First-principles data

crystal, symmetry, system, theory, "energy of the lowest plasmon by DMFT, for the best-conducting or the mean polarisation [eV]"
rutile tantalum dioxide, P4₂/mnm, "double counting: following, kelvin: 600, wavelength: 633", "r2SCAN+DMFT at 600 K with no U on the anions, paramagnetic", 3.58
Na₃Ti₄O₈, R3̄m, "double counting: following, bands: r2scan, kelvin: 600, wavelength: 633", "r2SCAN+DMFT at 600 K with no U on the anions, paramagnetic", 1.71
BaVO₃, P6₃/mmc, "double counting: following, bands: r2scan, kelvin: 600, wavelength: 5000", "r2SCAN+DMFT at 600 K with no U on the anions, paramagnetic", 1.35
Sr₅Ru₂O₉, I4/mmm, "double counting: following, bands: r2scan, kelvin: 600, wavelength: 633", "r2SCAN+DMFT at 600 K with no U on the anions, paramagnetic", 1.56
Mg₂MoN₃, Cmcm, "double counting: following, bands: r2scan, kelvin: 600, wavelength: 633", "r2SCAN+DMFT at 600 K with no U on the anions, paramagnetic", 1.52